pair of neutral Be and I atoms in vacuum, lowest electronic state found, positive if the I end is positive / scalar-relativistic r2SCAN / electric dipole moment μ(r = 0.125 Å): 2.93 D / electric dipole moment μ(r = 0.15 Å): 2.96 D / electric dipole moment μ(r = 0.2 Å): 2.49 D / electric dipole moment μ(r = 0.25 Å): -2.77 D / electric dipole moment μ(r = 0.35 Å): 3.63 D / electric dipole moment μ(r = 0.4 Å): 3.80 D
gaseous GaH(OH)2, name: hydridodihydroxogallium / ωB97M-V without VV10//ωB97X-D3(BJ) / molecular dipole moment: 1.83 D
gaseous Nb((CH3)3CNH)(N(CH3)2)3(OH) / ωB97X-D3(BJ) / molecular dipole moment: 1.93 D
pair of neutral Ge and Se atoms in vacuum, lowest electronic state found, positive if the Se end is positive / scalar-relativistic r2SCAN / electric dipole moment μ(r = 1.2 Å): 1.27 D / electric dipole moment μ(r = 1.3 Å): 1.18 D / electric dipole moment μ(r = 1.4 Å): 1.01 D / electric dipole moment μ(r = 1.5 Å): 0.76 D / electric dipole moment μ(r = 1.6 Å): 0.45 D / electric dipole moment μ(r = 1.8 Å): -0.31 D
pair of neutral Ga and Pd atoms in vacuum, lowest electronic state found, positive if the Pd end is positive / scalar-relativistic r2SCAN / electric dipole moment μ(r = 0.3 Å): -1.27 D / electric dipole moment μ(r = 0.35 Å): -0.46 D / electric dipole moment μ(r = 0.4 Å): 0.30 D / electric dipole moment μ(r = 0.45 Å): 2.28 D / electric dipole moment μ(r = 0.5 Å): -1.04 D / electric dipole moment μ(r = 0.6 Å): -1.77 D
gaseous TiH4 / PBE0-D3(BJ) / μ: 0.01 D / orbital energy of the HOMO: -8.81 eV / calculated E_gap (HOMO-LUMO): 5.99 eV / vibrational zero-point energy: 58.5 kJ mol⁻¹ / molar entropy under standard conditions of pressure, 298 K: 223 J/(mol K) / calculated harmonic wavenumber of the strongest IR absorption band: 1746 1/cm
pair of neutral Sr and Mo atoms in vacuum, lowest electronic state found, positive if the Mo end is positive / scalar-relativistic r2SCAN / electric dipole moment μ(r = 2.4 Å): -2.61 D / electric dipole moment μ(r = 2.6 Å): -2.65 D / electric dipole moment μ(r = 2.8 Å): -0.60 D / electric dipole moment μ(r = 3 Å): -0.79 D
pair of neutral Al and Ni atoms in vacuum, lowest electronic state found, positive if the Ni end is positive / scalar-relativistic r2SCAN / electric dipole moment μ(r = 1.8 Å): 0.24 D / electric dipole moment μ(r = 2 Å): 0.51 D
pair of neutral Ni and Re atoms in vacuum, lowest electronic state found, positive if the Re end is positive / scalar-relativistic r2SCAN / electric dipole moment μ(r = 0.8 Å): 1.84 D / electric dipole moment μ(r = 0.9 Å): 1.76 D / electric dipole moment μ(r = 1 Å): 1.64 D / electric dipole moment μ(r = 1.1 Å): 1.57 D / electric dipole moment μ(r = 1.2 Å): 1.49 D / electric dipole moment μ(r = 1.3 Å): 1.32 D
an isolated pair of neutral Na and Fe atoms, lowest electronic state found, positive if the Fe end is positive / scalar-relativistic r2SCAN / electric dipole moment μ(r = 1 Å): -2.66 D / electric dipole moment μ(r = 1.1 Å): -3.00 D / electric dipole moment μ(r = 1.2 Å): -2.67 D / electric dipole moment μ(r = 1.3 Å): -2.47 D / electric dipole moment μ(r = 1.4 Å): -3.31 D / electric dipole moment μ(r = 1.5 Å): -3.12 D
gaseous AsCl2(NEt2) / PBE0-D3(BJ) / μ: 3.53 D / orbital energy of the HOMO: -7.15 eV / calculated E_gap (HOMO-LUMO): 5.91 eV / vibrational zero-point energy: 373.5 kJ mol⁻¹ / molar entropy under standard conditions of pressure, 298 K: 448 J/(mol K) / calculated harmonic wavenumber of the strongest IR absorption band: 351 1/cm
an isolated pair of neutral Ca and Br atoms, lowest electronic state found, positive if the Br end is positive / scalar-relativistic r2SCAN / electric dipole moment μ(r = 0.25 Å): 0.83 D / electric dipole moment μ(r = 0.3 Å): 0.76 D / electric dipole moment μ(r = 0.35 Å): 0.38 D / electric dipole moment μ(r = 0.4 Å): 0.93 D / electric dipole moment μ(r = 0.45 Å): -1.36 D / electric dipole moment μ(r = 0.5 Å): -1.60 D
gaseous Al(OSiH2OSiH2OSiH2CH3)(CH3)2 / ωB97X-D3(BJ) / molecular dipole moment: 3.79 D
an isolated pair of neutral Cu and Ta atoms, lowest electronic state found, positive if the Ta end is positive / scalar-relativistic r2SCAN / electric dipole moment μ(r = 1.4 Å): 3.15 D / electric dipole moment μ(r = 1.5 Å): 2.21 D / electric dipole moment μ(r = 1.6 Å): 2.08 D / electric dipole moment μ(r = 1.8 Å): 1.70 D / electric dipole moment μ(r = 2 Å): 1.32 D / electric dipole moment μ(r = 2.2 Å): 1.11 D
pair of neutral K and Hf atoms in vacuum, lowest electronic state found, positive if the Hf end is positive / scalar-relativistic r2SCAN / electric dipole moment μ(r = 2.2 Å): -5.26 D / electric dipole moment μ(r = 2.4 Å): -5.92 D / electric dipole moment μ(r = 2.6 Å): -6.29 D / electric dipole moment μ(r = 2.8 Å): -6.59 D / electric dipole moment μ(r = 3 Å): -6.93 D
an isolated pair of neutral Cu and Pb atoms, lowest electronic state found, positive if the Pb end is positive / scalar-relativistic r2SCAN / electric dipole moment μ(r = 1.4 Å): 0.35 D / electric dipole moment μ(r = 1.5 Å): 0.10 D / electric dipole moment μ(r = 1.6 Å): 0.20 D / electric dipole moment μ(r = 1.8 Å): -0.09 D / electric dipole moment μ(r = 2 Å): -0.21 D / electric dipole moment μ(r = 2.2 Å): -0.15 D
an isolated pair of neutral Cr and Sr atoms, lowest electronic state found, positive if the Sr end is positive / scalar-relativistic r2SCAN / electric dipole moment μ(r = 0.6 Å): 2.67 D / electric dipole moment μ(r = 0.7 Å): 2.40 D / electric dipole moment μ(r = 0.8 Å): 0.96 D / electric dipole moment μ(r = 0.9 Å): 0.48 D / electric dipole moment μ(r = 1 Å): 0.05 D / electric dipole moment μ(r = 1.1 Å): -0.17 D
pair of neutral H and B atoms in vacuum, lowest electronic state found, positive if the B end is positive / scalar-relativistic r2SCAN / electric dipole moment μ(r = 0.25 Å): -1.34 D / electric dipole moment μ(r = 0.3 Å): -1.67 D / electric dipole moment μ(r = 0.35 Å): -1.94 D / electric dipole moment μ(r = 0.4 Å): -2.15 D / electric dipole moment μ(r = 0.45 Å): -2.31 D / electric dipole moment μ(r = 0.5 Å): -2.43 D
gaseous CoCl2(OH2), name: aquadichlorocobalt / ωB97M-V without VV10//ωB97X-D3(BJ) / molecular dipole moment: 4.51 D
an isolated pair of neutral C and Fe atoms, lowest electronic state found, positive if the Fe end is positive / scalar-relativistic r2SCAN / electric dipole moment μ(r = 0.1 Å): -0.52 D / electric dipole moment μ(r = 0.125 Å): -0.53 D / electric dipole moment μ(r = 0.15 Å): -0.42 D / electric dipole moment μ(r = 0.2 Å): -0.18 D / electric dipole moment μ(r = 0.25 Å): -3.04 D / electric dipole moment μ(r = 0.3 Å): -3.27 D
gaseous Hf(nPr)4 / PBE0-D3(BJ) / μ: 0.17 D / orbital energy of the HOMO: -6.69 eV / calculated E_gap (HOMO-LUMO): 6.27 eV / vibrational zero-point energy: 962.8 kJ mol⁻¹ / molar entropy under standard conditions of pressure, 298 K: 645 J/(mol K) / calculated harmonic wavenumber of the strongest IR absorption band: 3092 1/cm
pair of neutral S and Tl atoms in vacuum, lowest electronic state found, positive if the Tl end is positive / scalar-relativistic r2SCAN / electric dipole moment μ(r = 0.7 Å): -1.29 D / electric dipole moment μ(r = 0.8 Å): 0.67 D / electric dipole moment μ(r = 0.9 Å): 0.92 D / electric dipole moment μ(r = 1 Å): 0.74 D / electric dipole moment μ(r = 1.1 Å): 0.54 D / electric dipole moment μ(r = 1.2 Å): 0.43 D
gaseous Zr(CH2tBu)Cl3, name: trichloro(neopentyl)zirconium / ωB97M-V without VV10//ωB97X-D3(BJ) / molecular dipole moment: 2.22 D
gaseous IrH(acac)(NH2)(CO), acac: acetylacetonate / ωB97X-D3(BJ) (remark: a species has a lower, rearranged form) / molecular dipole moment: 2.98 D
gaseous SnF4(py), py: pyridine / PBE0-D3(BJ) / μ: 9.43 D / orbital energy of the HOMO: -9.07 eV / calculated E_gap (HOMO-LUMO): 6.55 eV / vibrational zero-point energy: 262.2 kJ mol⁻¹ / molar entropy under standard conditions of pressure, 298 K: 454 J/(mol K) / calculated harmonic wavenumber of the strongest IR absorption band: 635 1/cm
gaseous Ta(tBu)F4 / PBE0-D3(BJ) / μ: 2.72 D / orbital energy of the HOMO: -8.17 eV / calculated E_gap (HOMO-LUMO): 6.09 eV / vibrational zero-point energy: 340.3 kJ mol⁻¹ / molar entropy under standard conditions of pressure, 298 K: 462 J/(mol K) / calculated harmonic wavenumber of the strongest IR absorption band: 644 1/cm
gaseous MgCp2(NHMe2) / PBE0-D3(BJ) / μ: 3.82 D / orbital energy of the HOMO: -5.82 eV / calculated E_gap (HOMO-LUMO): 5.42 eV / vibrational zero-point energy: 687.9 kJ mol⁻¹ / molar entropy under standard conditions of pressure, 298 K: 509 J/(mol K) / calculated harmonic wavenumber of the strongest IR absorption band: 763 1/cm
gaseous GeCl3, name: trichlorogermyl radical / ωB97M-V without VV10//ωB97X-D3(BJ) / molecular dipole moment: 1.25 D
an isolated pair of neutral Sn and Te atoms, lowest electronic state found, positive if the Te end is positive / scalar-relativistic r2SCAN / electric dipole moment μ(r = 0.35 Å): 0.00 D / electric dipole moment μ(r = 0.4 Å): 0.09 D / electric dipole moment μ(r = 0.45 Å): 0.63 D / electric dipole moment μ(r = 0.5 Å): 1.05 D / electric dipole moment μ(r = 0.6 Å): -0.13 D / electric dipole moment μ(r = 0.7 Å): 0.61 D
gaseous [LaF3]2 / PBE0-D3(BJ) / μ: 0.00 D / orbital energy of the HOMO: -10.27 eV / calculated E_gap (HOMO-LUMO): 8.79 eV / vibrational zero-point energy: 25.6 kJ mol⁻¹ / molar entropy under standard conditions of pressure, 298 K: 475 J/(mol K) / calculated harmonic wavenumber of the strongest IR absorption band: 514 1/cm
an isolated pair of neutral Mo and Te atoms, lowest electronic state found, positive if the Te end is positive / scalar-relativistic r2SCAN / electric dipole moment μ(r = 0.35 Å): -1.38 D / electric dipole moment μ(r = 0.4 Å): -2.84 D / electric dipole moment μ(r = 0.45 Å): -3.61 D / electric dipole moment μ(r = 0.5 Å): -3.64 D / electric dipole moment μ(r = 0.6 Å): 0.06 D / electric dipole moment μ(r = 0.7 Å): 2.25 D
an isolated pair of neutral B and P atoms, lowest electronic state found, positive if the P end is positive / scalar-relativistic r2SCAN / electric dipole moment μ(r = 1.3 Å): -1.04 D / electric dipole moment μ(r = 1.4 Å): -1.04 D / electric dipole moment μ(r = 1.5 Å): 0.02 D